Computed values

At the HSE06 hybrid DFT level, tantalum at the molybdenum position (Ta_{Mo}) in TiNbMo (No. 156) (1 in 9) (remark: doubtful: it includes the strain energy of another functional's geometry) shows a substitutional energy of 0.28 eV.
At the HSE06 hybrid DFT level, indium at the magnesium position (In_{Mg}) (4-fold site) in magnesium boron nitride (No. 123) (1 in 24) shows a substitutional energy of 2.81 eV.
At the HSE06 hybrid DFT level, hafnium at the cobalt position (Hf_{Co}) in delafossite PdCoO2 (1 in 7) shows a substitutional energy of -4.31 eV.
At the SevenNet-0 (machine-learned potential) level, yttrium at the calcium position (Y_{Ca}) in calcium chloride (No. 136) (1 in 8) shows a substitutional energy of 0.52 eV.
According to r2SCAN+D4, silicon at the arsenic position (Si_{As}) (site 3 of 3) in In6AlPAs6 (No. 44) (1 in 12) has a substitutional energy of 1.80 eV.
According to HSE06 hybrid DFT, yttrium at the tin position (Y_{Sn}) in ilmenite-type cadmium metastannate (1 in 8) has a substitutional energy of -1.80 eV.
At the r2SCAN+D3(BJ) level, tin at the arsenic position (Sn_{As}) in InGa3P2As2 (No. 38) (1 in 8) (remark: doubtful) shows a substitutional energy of 1.93 eV.
At the OFR2 level, Ta substituting for Nb in Hf2NbS3Te3 (P3m1) (1 in 4) (remark: doubtful: it includes the strain energy of another functional's geometry) shows a substitutional energy of 0.19 eV.
According to r2SCAN meta-GGA, antimony at the niobium position (Sb_{Nb}) in K3ZrNb2O9 (No. 164) (1 in 6) has a substitutional energy of 4.83 eV.
At the r2SCAN+rVV10 level, cobalt at the platinum position (Co_{Pt}) in TaPt (No. 129) (1 in 16) shows a substitutional energy of 1.49 eV.
According to DFT-LDA, As substituting for O (next to 2 Ge and 1 Sn) in SnGeO4 (Cmmm) (1 in 16) (remark: doubtful: it includes the strain energy of another functional's geometry) has a substitutional energy of 7.12 eV.
According to r2SCAN+D4, arsenic at the beryllium position (As_{Be}) in beryllium oxide (No. 136) (1 in 16) (remark: doubtful: it includes the strain energy of another functional's geometry) has a substitutional energy of 9.50 eV.
According to r2SCAN meta-GGA, rhenium at the strontium position (Re_{Sr}) in strontium stannate (No. 74) (1 in 8) has a substitutional energy of 9.33 eV.
At the r2SCAN+D3(BJ) level, tellurium at the selenium position (Te_{Se}) (site 1 of 3) in Hf2Ti2S5Se3 (No. 6) (1 in 6) shows a substitutional energy of 0.88 eV.
At the HSE06 hybrid DFT level, indium at the silicon position (In_{Si}) in PtNiSi (No. 129) (1 in 8) shows a substitutional energy of 1.70 eV.
At the optB88-vdW level, Ir substituting for Ru in RuAgF6 (P-31c) (1 in 6) (remark: doubtful: it includes the strain energy of another functional's geometry) shows a substitutional energy of 1.70 eV.